DFT results

Formula; System; Functional; Remark; Result
electron-impact dissociative attachment of TiCl2(NH2)2 gas forming TiCl(NH2)2 and Cl⁻; -; r²SCAN-D4//ωB97X-D3(BJ); not checked against measurements; thermochemical threshold energy at 0 K 0.92 eV
F in place of one Ru atom 1.3 Å below the Al-terminated RuAl(100) surface; F relaxes off the site; r²SCAN+rVV10 on rescaled rev-vdW-DF2 geometries; "the same calculation in rev-vdW-DF2 missed its lab check on pure metals; metastable, as the impurity lies over 1 eV lower away from the site"; "substitution energy (F taken from gaseous HF minus ½ H2, Ru returned to solid Ru) 2.52 eV; segregation energy (from the like site 4.3 Å deep, negative if this site is favored) 0.24 eV"
Al-doped α-PbO2-type TiO2 (2 Al_Ti + 1 V_O per 16 f.u.); most stable configuration found, fully relaxed cell, P1 symmetry; r²SCAN+rVV10; "not checked against measurements; the α-PbO2-type cell's phonons weren't tested"; "shortest lattice constant 4.522 Å; middle lattice constant 4.871 Å; longest lattice constant 5.477 Å; volume per formula unit 30.15 Å³; largest displacement from an ideal site 0.40 Å"
intermediate complex on the reactant side of the transition state for the gas-phase insertion IrF6 + SiCl2 → Ir(SiCl2F)F5; spin multiplicity 4; PW6B95-D3(BJ)//ωB97X-D3(BJ); "not checked against measurements; strong spin-orbit coupling is left out"; enthalpy at 298 K relative to the separated reactants -221.0 kJ/mol
Si(100)-(2×1), with one H on each dimer atom, carrying the product of MoO2Br2 → MoOBr2(H)* + O* (with what it took from the surface in brackets); H2 adsorbed, 1.18 nm² of surface per supercell; HSE06-D3(BJ)//r²SCAN+rVV10; not checked against measurements; molecular adsorption energy (negative if bound) -0.09 eV
gaseous CoH(CO)3; name: tricarbonylhydridocobalt; ωB97M-V//ωB97X-D3(BJ); -; "Co 3d share of the orbital emptied by vertical ionization 89 %; Co 4s share of the orbital emptied by vertical ionization 10 %; root-mean-square radius of the orbital emptied by vertical ionization 0.9 Å"
gaseous Sb(vinyl)3; name: trivinylantimony; r²SCAN-D4//ωB97X-D3(BJ); not checked against measurements; "vertical ionization energy 8.23 eV; adiabatic ionization energy (the cation is rearranged) 6.31 eV"
vertical heterostructure of one PtSe2 monolayer on one polar α-In2Se3-type Ga2S3 monolayer; 1×1 on 1×1 supercell, polar layer strained to match, polarization pointing away from PtSe2, which sits on the sixfold-coordinated side; optB86b-vdW; not checked against measurements; computed band gap 0.32 eV